isotropic Eliashberg theory in r2SCAN gives CoNi4Zn2Si8 (space group #119) (spin-orbit: if heavy) a superconducting critical temperature T_c (isotropic Migdal–Eliashberg, r2SCAN, with any spin–orbit coupling correction) of 0.2 K. isotropic Eliashberg theory in r2SCAN predicts that Li5Si3 (space group #166) (spin-orbit: if heavy) has a superconducting critical temperature T_c (isotropic Migdal–Eliashberg, r2SCAN, with any spin–orbit coupling correction) of 1.3 K. Eliashberg theory (on r2SCAN's linear response, with PBEsol's spin-orbit correction) gives Hf2Ti2N3Cl2 (space group #164) (spin-orbit: if heavy) a superconducting critical temperature T_c (isotropic Migdal–Eliashberg, r2SCAN, with any spin–orbit coupling correction) of 3.4 K, a r2SCAN superconducting critical temperature from the anisotropic Eliashberg equations with any spin–orbit coupling (SOC) correction applied of 4.0 K, a r2SCAN electron-phonon coupling constant λ including any spin-orbit correction of 0.58, a logarithmic average phonon frequency ω_log in r2SCAN, including any spin-orbit correction of 23.2 meV, a linear specific heat coefficient γ_el (r2SCAN, incl. any SOC correction) of 11.92 mJ/(mol K²) and a r2SCAN London penetration depth λ_L in the clean limit, including any SOC correction of 69 nm. Eliashberg theory (on r2SCAN's linear response, with PBEsol's spin-orbit correction) gives TiTa7 (space group #166) (spin-orbit: if heavy) a superconducting critical temperature T_c (isotropic Migdal–Eliashberg, r2SCAN, with any spin–orbit coupling correction) of 11.7 K, a r2SCAN superconducting critical temperature from the anisotropic Eliashberg equations with any spin–orbit coupling (SOC) correction applied of 11.9 K, a r2SCAN electron-phonon coupling constant λ including any spin-orbit correction of 1.23, a logarithmic average phonon frequency ω_log in r2SCAN, including any spin-orbit correction of 12.0 meV, a linear specific heat coefficient γ_el (r2SCAN, incl. any SOC correction) of 58.81 mJ/(mol K²) and a r2SCAN London penetration depth λ_L in the clean limit, including any SOC correction of 45 nm. isotropic Eliashberg theory in r2SCAN gives Pd4Cu2AgH3 (space group I4mm) a superconducting critical temperature T_c (isotropic Migdal–Eliashberg, r2SCAN, with any spin–orbit coupling correction) of 4.9 K. isotropic Eliashberg theory in r2SCAN gives TcRu5B12 (space group #189) (spin-orbit: if heavy) a superconducting critical temperature T_c (isotropic Migdal–Eliashberg, r2SCAN, with any spin–orbit coupling correction) of 0.0 K. isotropic Eliashberg theory in r2SCAN predicts that PdGa2 (space group Fm-3m) (spin-orbit: if heavy) has a superconducting critical temperature T_c (isotropic Migdal–Eliashberg, r2SCAN, with any spin–orbit coupling correction) of 3.4 K. Eliashberg theory (on r2SCAN's linear response, with PBEsol's spin-orbit correction) gives Nb12CdSb3 (space group #202) (spin-orbit: if heavy) a superconducting critical temperature T_c (isotropic Migdal–Eliashberg, r2SCAN, with any spin–orbit coupling correction) of 24.6 K, a r2SCAN superconducting critical temperature from the anisotropic Eliashberg equations with any spin–orbit coupling (SOC) correction applied of 24.8 K, a r2SCAN electron-phonon coupling constant λ including any spin-orbit correction of 1.75, a logarithmic average phonon frequency ω_log in r2SCAN, including any spin-orbit correction of 15.8 meV, a linear specific heat coefficient γ_el (r2SCAN, incl. any SOC correction) of 175.49 mJ/(mol K²) and a r2SCAN London penetration depth λ_L in the clean limit, including any SOC correction of 132 nm. isotropic Eliashberg theory in r2SCAN gives L12-ordered Cu3Ag a superconducting critical temperature T_c (isotropic Migdal–Eliashberg, r2SCAN, with any spin–orbit coupling correction) of 0.0 K. isotropic Eliashberg theory in r2SCAN gives TiNb3V7Mo (space group #160) (spin-orbit: if heavy) a superconducting critical temperature T_c (isotropic Migdal–Eliashberg, r2SCAN, with any spin–orbit coupling correction) of 7.5 K. Eliashberg theory (on r2SCAN's linear response, with PBEsol's spin-orbit correction) gives LuB2C2 (space group #127) (spin-orbit: if heavy) a superconducting critical temperature T_c (isotropic Migdal–Eliashberg, r2SCAN, with any spin–orbit coupling correction) of 4.4 K, a r2SCAN superconducting critical temperature from the anisotropic Eliashberg equations with any spin–orbit coupling (SOC) correction applied of 4.4 K, an electron-phonon coupling strength of 0.57, an ω_log of 33.4 meV, a linear specific heat coefficient γ_el (r2SCAN, incl. any SOC correction) of 2.94 mJ/(mol K²) and a r2SCAN London penetration depth λ_L in the clean limit, including any SOC correction of 47 nm. isotropic Eliashberg theory in r2SCAN predicts that RbTcN2 (space group #64) (spin-orbit: if heavy) has a superconducting critical temperature T_c (isotropic Migdal–Eliashberg, r2SCAN, with any spin–orbit coupling correction) of 0.0 K. Eliashberg theory (on r2SCAN's linear response, with PBEsol's spin-orbit correction) gives Ba6Pt2TlBi (space group #38) (spin-orbit: if heavy) a superconducting critical temperature T_c (isotropic Migdal–Eliashberg, r2SCAN, with any spin–orbit coupling correction) of 0.0 K, a r2SCAN superconducting critical temperature from the anisotropic Eliashberg equations with any spin–orbit coupling (SOC) correction applied of 0.0 K, a r2SCAN electron-phonon coupling constant λ including any spin-orbit correction of 0.26, a logarithmic average phonon frequency ω_log in r2SCAN, including any spin-orbit correction of 5.9 meV, a linear specific heat coefficient γ_el (r2SCAN, incl. any SOC correction) of 14.76 mJ/(mol K²) and a λ⟨ω²⟩ of 13 meV². isotropic Eliashberg theory in r2SCAN predicts that Ti4N3 (space group R-3m) has a superconducting critical temperature T_c (isotropic Migdal–Eliashberg, r2SCAN, with any spin–orbit coupling correction) of 2.5 K. Eliashberg theory (on r2SCAN's linear response, with PBEsol's spin-orbit correction) gives HfNbN (space group #123) (spin-orbit: if heavy) a superconducting critical temperature T_c (isotropic Migdal–Eliashberg, r2SCAN, with any spin–orbit coupling correction) of 3.9 K, a r2SCAN superconducting critical temperature from the anisotropic Eliashberg equations with any spin–orbit coupling (SOC) correction applied of 4.3 K, a r2SCAN electron-phonon coupling constant λ including any spin-orbit correction of 0.65, a logarithmic average phonon frequency ω_log in r2SCAN, including any spin-orbit correction of 17.5 meV, a linear specific heat coefficient γ_el (r2SCAN, incl. any SOC correction) of 5.45 mJ/(mol K²) and a r2SCAN London penetration depth λ_L in the clean limit, including any SOC correction of 57 nm. isotropic Eliashberg theory in r2SCAN predicts that RbNiN2 (space group P4/mmm) (spin-orbit: if heavy) has a superconducting critical temperature T_c (isotropic Migdal–Eliashberg, r2SCAN, with any spin–orbit coupling correction) of 0.0 K.